Computed values

Compound & Symmetry & Functional & Result \\
\hline
Sb2S2Te & R-3m & TASK & conduction-band effective mass 0.19 m0 \\
Rh4S3OCl4 & P3m1 & PBEsol & hole effective mass m_h* harmonically averaged over directions 1.613 m0 \\